When tetragonal Nb3Si2(100) surface [No. 127] (6.7 Å thick film) is calculated with optB88-vdW, the E_vac − E_F is 4.6 eV.
When the (11-20) surface of Hf4AuGeN2 [P-6m2] (6.4 Å film) is calculated with r²SCAN, the E_vac − E_F is 3.6 eV.
We ran HSE on a (110) film of CuFe2Zr3 (ca. 9 Å thick, outermost copper exchanged for silver) and found that its E_vac − E_F is 4.1 eV.
When a (100) film of PdLa3 (~7 Å thick) is calculated with LDA, the E_vac − E_F is 3.2 eV.
We ran GGA-PBEsol on tetragonal Zr4YN4(001) surface [No. 87] (9.1 Å thick film) and found that its E_vac − E_F is 2.6 eV.
We ran LDA on the (001) surface of LaAlGe2 [Cmcm] (4.7 Å film) and found that its E_vac − E_F is 4.1 eV.
We ran r²SCAN on the (11-20) surface of La3BiS2 [P-3m1] (8.6 Å film) and found that its E_vac − E_F is 2.8 eV.
We ran r²SCAN on rhombohedral In2Pd4LaMg(11-20) surface [No. 166] (9.1 Å thick film) and found that its E_vac − E_F is 4.0 eV.